Simulation summary

Task: estimate the PBE+D3(BJ) result for BiSbTe3 (R3m).
Answer: bulk modulus B 39 GPa

Task: estimate the MACE-MPA-0 (machine-learned potential) result for Sn2Pb2Si4C5Ge3 (Pm, No. 6).
Answer: bulk modulus B 80 GPa

Task: estimate the EAM (force field) result for NiPtAg6Cu8 (Pm, No. 6).
Answer: bulk modulus B 116 GPa

Task: estimate the PET-OMAD-S (machine-learned potential) result for Hf5CN4 (R-3m, No. 166).
Answer: bulk modulus B 258 GPa

Task: estimate the PBEsol result for Sn3Ge2SiN8 (Pm, No. 6).
Answer: bulk modulus B 137 GPa

Task: estimate the SevenNet-l3i5 (machine-learned potential) result for Na4SiGeSO5 (Cm, No. 8).
Answer: bulk modulus B 46 GPa

Q: What does PET-OMAD-S (machine-learned potential) give for SnGe5C6 (Cm, No. 8)?
A: The bulk modulus B is 167 GPa.

Q: What does PBEsol give for CuZnS4 (P21/c, No. 14)?
A: The bulk modulus B is 92 GPa.

Q: What does MACE-MPA-0 (machine-learned potential) give for ordered GaP0.2As0.8 (R3m, No. 160)?
A: The bulk modulus B is 69 GPa.

Q: What does MACE-MPA-0 (machine-learned potential) give for Si8CGe7 (Amm2, No. 38)?
A: The bulk modulus B is 71 GPa.

Task: estimate the LDA result for In4Sb3P (P-43m).
Answer: bulk modulus B 51 GPa

Task: estimate the PET-MAD-S 1.6 (machine-learned potential) result for Al8AsP3Bi4 (R3m).
Answer: bulk modulus B 56 GPa

Task: estimate the SevenNet-l3i5 (machine-learned potential) result for Nb6AsP5 (Imm2, No. 44).
Answer: bulk modulus B 182 GPa

Task: estimate the PBEsol result for AlVC2 (P63mc).
Answer: bulk modulus B 166 GPa

Task: estimate the PET-MAD-S 1.6+D3(BJ) (machine-learned potential) result for Al6As4SbP (C222, No. 21).
Answer: bulk modulus B 68 GPa

Task: estimate the MACE-MPA-0 (machine-learned potential) result for TiMo3CN (Imm2, No. 44).
Answer: bulk modulus B 207 GPa